Task: estimate the r²SCAN+rVV10//rev-vdW-DF2 result for the reaction CH2C(C)O* + O* → CHC(C)O* + OH* on Mo(110) (remark: not checked against measurements).
Answer: reaction energy with each species adsorbed separately 1.19 eV

Q: What does rev-vdW-DF2 give for BH2OC(CH3)(CHC(CH3)(O))(ads) → BHOC(CH3)(CHC(CH3)(O))(ads) + H(ads) on Ru(0001) (remark: not checked against measurements)?
A: The reaction energy with each species adsorbed separately is -0.18 eV.

Task: estimate the RPBE//rev-vdW-DF2 result for dissociation of adsorbed cyclo[CH2CH2CH2CH2CH2] into cyclo[CH2CH2CH2CH2CH]* and H* on W(110) (remark: not checked against measurements).
Answer: reaction energy with each species adsorbed separately -0.32 eV

Task: estimate the optB88-vdW//r²SCAN+rVV10 result for the reaction O-H* + MoO2Br2 → O-MoO2Br* + HBr at a full inhibitor layer of bis(dimethylamino)dimethylsilane (bound by SiMe2(NMe2)2 + H* → SiC4H12N* + C2H7N; 2.1 per nm²), less one molecule per cell, on OH-terminated amorphous SiO2 (4.1 OH nm⁻²) (1.45 nm² cell) (remark: not checked against measurements; one patch of a glass that a learned potential made; the reference layer relaxed to a lower form; the slab has a lower form).
Answer: energy of the adsorbed products relative to the separated reactants -0.29 eV and reaction energy from the separated reactants to the separated products -0.20 eV